Simulation summary

A C atom (bonded to 2 H and 2 C; C-C 1.52 to 1.54 Å) of intact adsorbed BuPO3H2 on dried amorphous SiO2, with strained, exposed Si and 1.4 free OH per nm² (coverage 0.69 per nm²) was studied in r2SCAN ΔSCF on r2SCAN+rVV10 geometries (remark: not checked against measurements; one small patch, and a learned potential made the glass; the surface is metastable, as it has a lower form; at best metastable, as a reacted form is lower), where its core-level C 1s binding-energy shift (relative to C bonded to 2 H and 2 C in gaseous BuPO3H2, 1.52 and 1.53 Å from its heavy neighbours) equals 0.57 eV, its initial-state part of the C 1s shift (relative to C bonded to 2 H and 2 C in gaseous BuPO3H2, 1.52 and 1.53 Å from its heavy neighbours) equals 1.18 eV and its final-state (screening) part of the C 1s shift (relative to C bonded to 2 H and 2 C in gaseous BuPO3H2, 1.52 and 1.53 Å from its heavy neighbours) equals -0.61 eV.